| Compound | Symmetry | Functional | Result |
|---|---|---|---|
| tetragonal LaMnNiP₂ | I-4m2 | r²SCAN | ħω_p (intraband, unscreened) 3.40 eV; minimum unscreened ħω_p over polarizations 3.19 eV; position of the lowest plasmon resonance 15.83 eV; solar-weighted absorptance of an optically thick sample 51 %; fraction of daylight transmitted by a 10-nm-thick film 29 %; hyperbolic spectral bandwidth Δ(ħω) 0.00 eV |
| monoclinic Tl₂CuUBr₈ | P2/m | HSE06 | computed band gap 1.28 eV |